Computed values

AuClF in P-1 was studied in r2SCAN+rVV10, where its density equals 7.13 g/cm³, its energy above competing phases equals -25 meV/atom and its cohesive energy equals 2.77 eV/atom.